{"formula": "SiO2 on Si(001) (model 2)", "case": "Si atom (bonded to 4 Si at 2.34 to 2.39 Å; 2.3 Å from the defect's centre; 1.5 Å into the Si from the interface) at an O vacancy with added H (charge +1; 1.3 Å into the Si from the interface) in a stack", "xc": "PBEsol ΔSCF on HSE06 geometries", "remark": "atoms' shifts narrowly missed their lab check; one small model of the interface; the frozen core made Si's shifts 12% too large in test molecules", "Si 2p binding energy shift with respect to the average in the interior of defect-free silicon [eV]": 0.34, "ΔE_init(Si 2p) relative to the mean binding energy inside the defect-free Si [eV]": 0.31, "final-state shift ΔE_FS(Si 2p) from the mean line inside defect-free Si [eV]": 0.03}